Simulation summary

β-GaAlO3 by r²SCAN+rVV10 → volume per atom 9.8 Å^3/atom
Zn3P2S8 [No. 118] by an optimally tuned hybrid (PBE-based, with a spin-orbit correction) → calculated Eg,dir − Eg,fund (OT hybrid functional) 0.00 eV
KWN2 [No. 122] by r²SCAN → ΔEf -0.54 eV atom⁻¹
Ti3MoB4 [No. 38] by r²SCAN → area-averaged γ of the equilibrium crystal shape (ECS) 3.10 J/m², Wulff area fraction of the main facet family 40 %, flatness of the Wulff polyhedron 1.06, elongation of the Wulff shape 1.08, ECS sphericity 0.94, energy of formation of a 5 nm nanocrystal -0.618 eV atom⁻¹